BaCuGaGe2 (I-4m2), on the lattice of BaAgGaGe2
functional: DFT (r2SCAN)
mean nearest-neighbor separation: 2.840 Å
average distance from the Cu site to its 4 nearest neighbors: 2.668 Å

Y4Au3Li (P4/mmm)
functional: DFT (r2SCAN)
mean atomic volume: 23.8 A^3/atom